DFT results

PBEsol + Landauer transport predicts that the bcc Mo Σ7(321)[-111] symmetric tilt GB with Al solute (replacing Mo, 2.69 solute atoms per nm²) (remark: the same calculation in r2SCAN missed its lab check on pure metals' clean boundaries; may not be converged) has a specific resistance added to the clean boundary's of 0.277 fΩ m², a specific resistance of 1.02 fΩ m², a mean electron reflection probability of 55.6 % and a Landauer conductance per area of 0.5473 ×10¹⁵ S/m².